When the etch step HBr(g) → Br (on 1 Zr) + H (on 1 N) (HBr splitting its H-Br bond, starting over Zr and N) on bare ZrN(100) surface (1.36 nm² cell) is calculated with r²SCAN+rVV10 (remark: not checked against measurements; no saddle was found), the activation barrier relative to the initial state is 0.00 eV.

When the etch step (*Si)2(*SiH)Si(OH) + H2O(g) → (*Si)2Si(OH)2 + *SiH2 (H2O breaking the Si-Si dimer bond) on (2×1) Si(100) with H on every dimer atom, one each (1.18 nm² cell) is calculated with transition-state theory on r²SCAN+rVV10 (remark: this method missed its lab check on barriers), the log10 of the reaction rate per free site (s⁻¹) from the gas at 1 Torr and 25 °C is -13.2, the log10 of the reaction rate per free site (s⁻¹) from the gas at 1 Torr and 250 °C is -6.5, the log10 of the reaction rate per free site (s⁻¹) from the gas at 1 Torr and 600 °C is -2.9, the log10 of the rate coefficient in s⁻¹ for crossing the activation barrier from the adsorbed state, 25 °C is -10.0, the log10 of the rate coefficient in s⁻¹ for crossing the activation barrier from the adsorbed state, 250 °C is -0.6 and the log10 of the rate coefficient in s⁻¹ for crossing the activation barrier from the adsorbed state, 600 °C is 4.4.

When MgGa (I41/a) (r2SCAN structure) is calculated with LAK + Boltzmann transport with a constant mean free path (remark: the same calculation in r2SCAN missed its lab check), the ordinary RH (B ∥ a, B → 0, 295 K) is 1.43 ×10⁻¹⁰ m³/C, the low-field ordinary Hall coefficient RH at 295 K for B ∥ c is 2.67 ×10⁻¹⁰ m³/C and the direction-averaged ordinary low-field Hall coefficient RH at 295 K (negative for electrons) is 1.84 ×10⁻¹⁰ m³/C.

We ran HSE06+rVV10 on r²SCAN+rVV10 geometries on one Pb atom on free-standing graphene with a six-atom hole (one ring) whose 6 rim atoms each carry one H (remark: not checked against measurements) and found that its ΔE‡ for passage through the sheet, relative to the landing site is 2.09 eV.

When the Si adatom on Si/Zr-terminated CrB-type ZrSi(111) (ideal cut, lowest-energy termination) is calculated with DFT (PBEsol) (remark: not checked against measurements), the effective formation energy (stoichiometric bulk reference, 300 °C) is 0.37 eV.

We ran DFT (PBEsol) on the band of the O-H stretch of weakly hydrogen-bonded OH bonded to Si (one mode per cell) on TMS-functionalized SiO2(101) (α-cristobalite, 2.4 OTMS and 2.4 OH per nm²) (1.6 nm² cell) (remark: not checked against measurements; one of several forms of this termination; rough, from few k-points) and found that its infrared intensity per cell, sum of the two in-plane polarizations is 140 km/mol.

When the etch step *NbCl4 + *Cl → NbCl5(g) (the Nb is an adatom, and takes Cl from the terrace) on Nb(110) with 3.3 Cl per nm² on its terrace (1.23 nm² cell) is calculated with r²SCAN+rVV10 (remark: not checked against measurements; its electronic state is in doubt), the ΔE_rxn with the product adsorbed in its lowest-energy form found is 1.13 eV and the E_des of the product from its lowest-energy adsorbed state found is 6.34 eV.

When the reaction [C4H9S]* + Ru(EtCp)2 → EtCp* + [C4H9S]Ru(EtCp) (Ru(EtCp)2 = bis(ethylcyclopentadienyl)ruthenium) at a full inhibitor layer of butanethiol (bound by BuSH + OH* → C4H9S* + H2O; 5.7 per nm²), less one molecule per cell, on Co native oxide surface model: wurtzite CoO(0001), 5.7 OH/nm², all bridging (1.40 nm² cell, gas at 10 Pa) is calculated with transition-state theory on HSE06-D3(BJ)//r²SCAN+rVV10 (remark: not checked against measurements; from a constrained structure, not a true saddle; the final products' energy is unknown; with estimated vibrations), the log10(net TOF / s⁻¹) at 150 °C, without competing reactions is -77.9, the log10(net TOF / s⁻¹) at 250 °C, without competing reactions is -63.2 and the log10(net TOF / s⁻¹) at 350 °C, without competing reactions is -53.2.

We ran r²SCAN-D4//ωB97X-D3(BJ) on the reaction CClBr(g) + e⁻ → CCl(g) + Br⁻(g) (remark: not checked against measurements) and found that its thermodynamic threshold (T = 0 K) is -0.62 eV.

We ran r²SCAN+rVV10 on bismuth atom replacing indium in a free-standing InSe monolayer (remark: a lower bound, as the guest's own compounds aren't counted; not checked against measurements) and found that its formation enthalpy of the neutral defect in the In-rich limit, with the Bi chemical potential set by solid Bi is 1.81 eV and its formation enthalpy of the neutral defect in the Se-rich limit, with the Bi chemical potential set by solid Bi is 0.61 eV.

When face-centred cubic copper (111) with a thin melt-quenched AlN cap layer (layer of 43 atoms per nm², mean of 2 samples, 89 Å² surface cell) is calculated with r2SCAN meta-GGA (remark: not checked against measurements; a learned potential made the layer; a lower electronic state was found but not used), the fraction of reflected electrons with conserved in-plane wavevector is 0.48 and the probability of electron reflection into another band is 0.00.

When a Zn atom (bonded to 3 O; to 4 O without the defect; 1.84 Å from the defect) at an O vacancy (charge 0; the missing O was bonded to 3 In and 1 Zn; nearest metals In at 1.5 Å, Zn at 1.8 Å, In at 2.3 Å, In at 2.9 Å and Zn at 3.3 Å) in amorphous In-Ga-Zn oxide (In:Ga:Zn = 5:1:6) is calculated with r2SCAN meta-GGA (remark: such values missed their lab check; a learned potential made the glass), the ⁶⁷Zn quadrupole coupling constant (C_Q) is -19.6 MHz and the EFG asymmetry parameter η is 0.83.

We ran r²SCAN-D4//ωB97X-D3(BJ) on the gas-phase dissociative electron attachment e⁻ + InMe(OMe)2 → InMe(OMe) + OCH3⁻ (remark: not checked against measurements) and found that its thermodynamic threshold (T = 0 K) is 1.41 eV.

When an N atom (in C6H17HfN2; bonded to 2 C and Hf) of the adsorbed product of the step O-Hf(NEtMe)3* → O-HfH(NEtMe)2* + MeN=CHMe (earlier: Hf(NEtMe)4 binds at O-H and loses NEtMe as HNEtMe) on hydroxylated monoclinic HfO2(-111), with 2.3 terminal OH and 2.3 bridging OH per nm² (coverage 0.76 per nm²) is calculated with r²SCAN ΔSCF on r²SCAN+rVV10 geometries (remark: its lab check passed, but had no case like this; the product may have lower forms), the N 1s XPS peak position on a binding-energy scale zeroed at the adsorbate-free surface's vacuum level and calibrated with one measured line is 402.51 eV.

We ran r²SCAN ΔSCF on r²SCAN+rVV10 geometries on a Ru atom (bonded to 7 C, and to 2 Al of the surface) of intact adsorbed tricarbonyl(1,3-cyclohexadiene)ruthenium on bare RuAl(110) surface (coverage 1.00 per nm²) (remark: not checked against measurements; less sure for a transition metal in a compound) and found that its core-level Ru 3d5/2 binding-energy shift (relative to Ru bonded to 7 C in gaseous Ru(chd)(CO)3, after adding the adsorbate-free surface's work function) is -2.39 eV, its initial-state part of the Ru 3d5/2 shift (relative to Ru bonded to 7 C in gaseous Ru(chd)(CO)3, after adding the adsorbate-free surface's work function) is 0.08 eV and its final-state (screening) part of the Ru 3d5/2 shift (relative to Ru bonded to 7 C in gaseous Ru(chd)(CO)3, after adding the adsorbate-free surface's work function) is -2.47 eV.

We ran ωB97M-V//ωB97X-D3(BJ) on gaseous CaCl⁻ (anion of: calcium monochloride) and found that its ground-state spin multiplicity (2S + 1) is 1.